DFT results

Ni6In2C (P4/mmm), N substituting for C, 1 in 4 by r²SCAN → cell parameter a 3.806 Å, lattice parameter c 7.411 Å, average distance from the dopant site to its 6 nearest neighbors 1.904 Å, relative variation of the volume per atom 0.088 %
Zr5InPb3 (No. 193), Na(Zr) defect (7-fold site), substitution level 1/20 by HSE06 → substitutional energy 1.52 eV